crystal; space group; functional; energy above hull [meV/atom]; density [g/cm³]; formation energy with spin-orbit coupling [eV/atom]
AuFe2RbBr8; P-1, #2; r2SCAN+U+rVV10; 89; 4.51; -0.748